formula; space group; system; method; result
Sr6AlGaO2; Fm-3m; -; r2SCAN+D4; computed band gap 0.00 eV
K2NaCoN6O12; Fm-3; neutral N vacancy, 44-atom cell; r2SCAN meta-GGA; "mean radial displacement of the defect's first coordination shell (positive outward) -0.605 Å; maximum change in position of a host atom 1.052 Å"
Mg8Bi (100); I4/mmm, no. 139; 19.4 Å film; DFT (PBEsol); γ_surf 0.74 J/m²
Ag2Te2S; P-1; Se substituting for Te (next to 3 Ag and 1 Te), 1 in 12; DFT-LDA; D(E) averaged from about 0.4 eV below to about 0.4 eV above EF 0.393 states/eV per atom